First-principles data

bare Mo(110), C atom (bonded to 3 H and C; C-C 1.51 Å; one of 3 alike) of intact adsorbed Hf(OEt)4, coverage 0.65 per nm² | r²SCAN on r²SCAN+rVV10 geometries (remark: a charge-transfer final state, so the main line may lie higher) | Bader charge on core-ionised C, counting the hole's positive charge -1.09 e | core-hole-induced increase in the adsorbate's Bader electron count (overestimates CT) 0.49
NbN (P-6m2), C migration by the interstitial mechanism, at rest C takes a site of N and pushes that atom out, at the highest saddle for diffusion within the (001) plane, C next to 2 N | r²SCAN | Bader charge on C -0.57 e | QTAIM atomic basin volume of C 7.1 Å³
bare Cu2O(111), C atom (in C8H21N2Si; bonded to 2 H, N and C; one of 4 alike) of reacted SiH2(NEt2)2 (split into C8H21N2Si (on Cu and O) and H (on Cu)), coverage 0.81 per nm² | r²SCAN on r²SCAN+rVV10 geometries (remark: another termination may be more stable; the surface is metastable, as it has a lower form; includes a rearrangement of the slab; other products may be lower) | Bader charge on C in the ground state 0.39 e | Bader charge on core-ionised C, counting the hole's positive charge -0.72 e | core-hole-induced increase in the adsorbate's Bader electron count (overestimates CT) 0.18 | initial-state C 1s CLS range over like atoms (max − min) 0.38 eV
Ru(0001) with 1 ML of H in fcc sites, C atom (in a molecule with no bond to the surface; bonded to N and 2 C; C-N 1.36 Å, C-C 1.40 to 1.41 Å) of intact adsorbed benzotriazole, coverage 0.99 per nm² | r²SCAN on r²SCAN+rVV10 geometries (remark: a charge-transfer final state, so the main line may lie higher) | Bader charge on core-ionised C, counting the hole's positive charge -0.80 e | core-hole-induced increase in the adsorbate's Bader electron count (overestimates CT) 0.43
sapphire (Al2O3), C_{Al}-Ca_{Al} pair, charge -2, atom: C with 2 O at 1.32 to 1.40 Å, 1 Al at 2.25 Å and 1 Ca at 2.79 Å, part of the defect | r²SCAN | ground-state Bader charge of C 1.04 e
hydroxylated (010) face of beta-Ga2O3 bearing 5.8 terminal and 5.8 bridging OH groups per square nanometer, C atom (in C4H10AlO; bonded to H, O and 2 C) of the adsorbed product of the step O-H* + AlMe2(OiPr) → O-AlMe(OiPr)* + CH4, coverage 0.73 per nm² | r²SCAN on r²SCAN+rVV10 geometries (remark: the product may have lower forms) | Bader charge on C in the ground state 0.49 e | Bader charge on core-ionised C, counting the hole's positive charge -0.57 e | core-hole-induced increase in the adsorbate's Bader electron count (overestimates CT) 0.14
GaAs(110) (clean surface), C atom (bonded to 3 H and N; one of 6 alike) of intact adsorbed ZrCp(NMe2)3, coverage 0.74 per nm² | r²SCAN on r²SCAN+rVV10 geometries | Bader charge on C in the ground state 0.38 e | Bader charge on core-ionised C, counting the hole's positive charge -0.74 e | core-hole-induced increase in the adsorbate's Bader electron count (overestimates CT) 0.13 | initial-state C 1s CLS range over like atoms (max − min) 0.45 eV
hydroxylated hexagonal La2O3(0001), with 10.0 OH per nm², C atom (in C4H12N2Zr; bonded to 3 H and N; one of 4 alike) of the adsorbed product of the step O-H* + O-Zr(NMe2)3* → (O)2Zr(NMe2)2* + HNMe2 (earlier: Zr(NMe2)4 binds at O-H and loses NMe2 as HNMe2), coverage 0.83 per nm² | r²SCAN on r²SCAN+rVV10 geometries (remark: one of several forms of this termination; the surface is metastable, as it has a lower form; the product may have lower forms) | Bader charge on C in the ground state 0.37 e | initial-state C 1s CLS range over like atoms (max − min) 0.10 eV
bare Ge(100), with buckled dimers (p(2×2)), C atom (in C9H17N2Zr; bonded to H, 2 C and Zr; one of 5 alike) of the adsorbed product of the step ZrCp(NMe2)3 → Zr(C5H5)(NMe2)2* + NMe2*, coverage 0.78 per nm² | r²SCAN on r²SCAN+rVV10 geometries (remark: the product may have lower forms) | Bader charge on C in the ground state -0.13 e | initial-state C 1s CLS range over like atoms (max − min) 0.11 eV
amorphous Ta2O5 with 4.7 OH per nm², C atom (in C2H6AlO; bonded to 2 H, C and Al) of the adsorbed product of the step O-AlEt2* + H2O → O-AlEt(OH)* + C2H6 (earlier: AlEt3 monomer binds at O-H and loses Et as C2H6), coverage 0.79 per nm² | r²SCAN on r²SCAN+rVV10 geometries (remark: one small patch, and a learned potential made the glass; the surface is metastable, as it has a lower form; the product may have lower forms) | Bader charge on C in the ground state -0.61 e | Bader charge on core-ionised C, counting the hole's positive charge -1.30 e | core-hole-induced increase in the adsorbate's Bader electron count (overestimates CT) 0.10
clean Ta(110) surface, C atom (in C2H4; bonded to H and C, and to 3 Ta of the surface) of reacted GaEt3 (split into C2H5Ga (on Ta), C2H5 (on Ta), C2H4 (on Ta) and H (on Ta)), coverage 0.81 per nm² | r²SCAN on r²SCAN+rVV10 geometries (remark: other products may be lower) | Bader charge on C in the ground state -0.92 e | Bader charge on core-ionised C, counting the hole's positive charge -1.37 e | core-hole-induced increase in the adsorbate's Bader electron count (overestimates CT) 0.85
bare (0001)-oriented β-Si3N4 surface, C atom (in C8H21N2Si; bonded to 2 H, C and N; one of 4 alike) of reacted SiH2(NEt2)2 (split into C8H21N2Si (on N and Si) and H (on Si)), coverage 0.67 per nm² | r²SCAN on r²SCAN+rVV10 geometries (remark: the surface is metastable, as it has a lower form; other products may be lower) | Bader charge on C in the ground state 0.21 e | Bader charge on core-ionised C, counting the hole's positive charge -0.78 e | core-hole-induced increase in the adsorbate's Bader electron count (overestimates CT) 0.17 | initial-state C 1s CLS range over like atoms (max − min) 0.38 eV
one additional C atom incorporated in an amorphous W4N matrix, in one cell, at the highest saddle of the easiest endless path, with nearby atoms W 1.93, W 1.98, W 2.18, W 2.23, W 2.36 Å away | r²SCAN (remark: a learned potential made the glass) | C Bader charge -1.46 e | est. partial vol. of C 7.4 Å³ | largest single-atom displacement in the host matrix (species: W) 0.48 angstrom
one additional C atom incorporated in an amorphous WN matrix, in one cell, at the highest saddle of the easiest endless path, with nearby atoms W 1.92, N 1.94, W 1.98, W 2.14 Å away | r²SCAN (remark: a learned potential made the glass) | C Bader charge -0.88 e | est. partial vol. of C 11.6 Å³ | largest single-atom displacement in the host matrix (species: N) 0.96 angstrom
dried a-SiO2 with strained, exposed Si atoms and 1.4 free OH groups per nm², C atom (bonded to H, 2 C and Ru, and to Si of the surface) of intact adsorbed (benzene)(1,3-cyclohexadiene)ruthenium, coverage 0.69 per nm² | r²SCAN on r²SCAN+rVV10 geometries (remark: one small patch, and a learned potential made the glass; the surface is metastable, as it has a lower form) | Bader charge on C in the ground state -0.53 e | Bader charge on core-ionised C, counting the hole's positive charge -1.22 e | core-hole-induced increase in the adsorbate's Bader electron count (overestimates CT) 0.16
hydroxylated monoclinic ZrO2(-111), with 4.5 bridging OH per nm², C atom (bonded to 3 H and C; one of 3 alike) of intact adsorbed dicobalt hexacarbonyl tert-butylacetylene, coverage 0.75 per nm² | r²SCAN on r²SCAN+rVV10 geometries (remark: at best metastable, as a reacted form is lower; less sure, as electrons probably drifted into a level that the hole pulls down) | Bader charge on core-ionised C, counting the hole's positive charge -1.11 e | core-hole-induced increase in the adsorbate's Bader electron count (overestimates CT) 0.07